Calculated properties

SOGGA11 predicts that hydrogen replacing nitrogen (H_N) in MoN (molybdenum nitride) (P3m1) (1 in 18) has a near-Fermi-level density of states (DOS, window half-width ≈ 0.4 eV) of 0.495 states/eV per atom.

GGA-PBEsol gives magnesium replacing titanium (Mg_Ti) (6-fold site) in Ti2Co intermetallic (Fd-3m) (1 in 16) a near-Fermi-level density of states (DOS, window half-width ≈ 0.4 eV) of 1.234 states/eV per atom.

r2SCAN+D3(BJ) predicts that Sr3AuSn3 intermetallic (P-1) has a near-Fermi-level density of states (DOS, window half-width ≈ 0.4 eV) of 0.280 states/eV per atom.

rev-vdW-DF2 gives CaNb2IrPt intermetallic (Fmm2) a near-Fermi-level density of states (DOS, window half-width ≈ 0.4 eV) of 0.709 states/eV per atom.

r2SCAN+SOC predicts that a neutral gold-on-niobium antisite (Au_Nb) in TiNbAu intermetallic (P4/nmm) (24-atom cell) has a near-Fermi-level density of states (DOS, window half-width ≈ 0.4 eV) of 0.760 states/eV per atom.

rVV10 predicts that zirconium replacing titanium (Zr_Ti) in 1T-TiS2 (P-3m1) (1 in 9) has a near-Fermi-level density of states (DOS, window half-width ≈ 0.4 eV) of 0.223 states/eV per atom.

HSE gives gallium replacing cobalt (Ga_Co) in C2 Ca2 Co1 N2 (Ibam) (1 in 4) a near-Fermi-level density of states (DOS, window half-width ≈ 0.4 eV) of 0.138 states/eV per atom.

r²SCAN predicts that As15 Cu12 Pb1 Pt4 Sr8 (I-4m2) has a near-Fermi-level density of states (DOS, window half-width ≈ 0.4 eV) of 0.365 states/eV per atom.

r²SCAN gives arsenic replacing germanium (As_Ge) (site 2 of 2) in C1 Ge1 Si2 (Cmm2) (12.5% As) a near-Fermi-level density of states (DOS, window half-width ≈ 0.4 eV) of 0.083 states/eV per atom.

HISS predicts that ordered NbAs0.25P0.75 (Cm) has a near-Fermi-level density of states (DOS, window half-width ≈ 0.4 eV) of 0.130 states/eV per atom.

PBEsol+SOC predicts that TiNb5W2Co4 intermetallic (I4/mmm) has a near-Fermi-level density of states (DOS, window half-width ≈ 0.4 eV) of 1.081 states/eV per atom and a maximum absolute m_orb over all atomic sites of 0.058 μB.

N12 gives PdNi2Ge4 (R-3m) a near-Fermi-level density of states (DOS, window half-width ≈ 0.4 eV) of 0.369 states/eV per atom.